Calculated properties

formula  symmetry  case  theory  computed band-gap energy [eV]
RuCuZn2  -  (110)-oriented film, ~8 Å thick, outermost Cu replaced by Pd  hybrid DFT (HSE06)  0.0
tetragonal Zr2NbRh(1 1 0)  P4/mmm  9.3 Å thick layer  hybrid DFT (HSE06)  0.0